Computed values

reaction Ir(C2H4)2(Cp)* + O* → Ir(C2H4)2* + cyclo[CH(O)CHCHCHCH]* on Ir(211) / harmonic transition-state theory on optB88-vdW//rev-vdW-DF2 (remark: the same calculation in rev-vdW-DF2 missed its lab check on barriers; an adsorbate's ring lies on the surface, and has nearly left its metal; the barrier may be far too high, as the path may not begin at the reactant's lowest pose; only an estimate, as no saddle converged) / log10 of the forward rate coefficient in s⁻¹ per surface site at 200 °C, for unit coverages of the reactants -10.3 / log10 of the forward rate coefficient in s⁻¹ per surface site at 300 °C, for unit coverages of the reactants -6.0 / log10 of the forward rate coefficient in s⁻¹ per surface site at 400 °C, for unit coverages of the reactants -3.0
HCOOH(a) → COOH(a) + H(a) on Ru(10-15) precovered with 2.2 trimethylenemethane/nm², 1.35 nm² cell, tmm: trimethylenemethane / harmonic transition-state theory on rev-vdW-DF2 (remark: this method missed its lab check on clean surfaces' barriers; the layer rearranges into a lower form than its reference; an adsorbed state may be short-lived; the layer has a lower arrangement that the search missed; the barrier may be too high, as the path starts above the reactants' lowest state; counts from the reactant's rearranged layer; the top may be too high, as its layer is in a higher form than the reactant's; the search may have missed a lower arrangement of the layer) / log10(k_f/s⁻¹) at 200 °C 7.8 / log10(k_f/s⁻¹) at 300 °C 8.7 / log10(k_f/s⁻¹) at 400 °C 9.4
Al(CH3)* dissociation into Al* and CH3* on Rh(100) / harmonic transition-state theory on r²SCAN+rVV10//rev-vdW-DF2 (remark: the same calculation in rev-vdW-DF2 missed its lab check on barriers) / log10(k_f/s⁻¹) at 200 °C 5.8 / log10(k_f/s⁻¹) at 300 °C 6.9 / log10(k_f/s⁻¹) at 400 °C 7.6 / log10 of the site-normalized backward rate constant in s⁻¹ at unit coverages, 300 °C 9.4
elementary step CH3OH* → CH2OH* + H* on Br-covered Mo(321) with 6.3 preadsorbed Br atoms per nm², 1.11 nm² cell / harmonic transition-state theory on optB88-vdW//rev-vdW-DF2 (remark: the same calculation in rev-vdW-DF2 missed its lab check on clean surfaces' barriers; the layer rearranges into a higher form than its reference, and a lower one may exist) / log10(k_f/s⁻¹) at 200 °C 2.1 / log10(k_f/s⁻¹) at 300 °C 3.9 / log10(k_f/s⁻¹) at 400 °C 5.3 / log10 of the site-normalized backward rate constant in s⁻¹ at unit coverages, 300 °C 5.2
dissociation of adsorbed Ni(CH2CHCH2) into adsorbed Ni and adsorbed CH2CHCH2 on the Al-terminated NiAl(100) surface / harmonic transition-state theory on r²SCAN+rVV10//rev-vdW-DF2 (remark: the same calculation in rev-vdW-DF2 missed its lab check on barriers) / log10(k_f/s⁻¹) at 200 °C 1.5 / log10(k_f/s⁻¹) at 300 °C 3.5 / log10(k_f/s⁻¹) at 400 °C 4.9 / log10 of the site-normalized backward rate constant in s⁻¹ at unit coverages, 300 °C 5.8
surface step N,N,N′,N′-tetramethylethylenediamine* → CH3N(CH2)CH2CH2N(CH3)CH3* + H* on Co/Si-terminated CoSi2(110), tmeda: tetramethylethylenediamine / harmonic transition-state theory on RPBE//rev-vdW-DF2 (remark: the reactant is unbound in this method, so this means little) / log10(k_f/s⁻¹) at 200 °C 5.5 / log10(k_f/s⁻¹) at 300 °C 7.0 / log10(k_f/s⁻¹) at 400 °C 8.0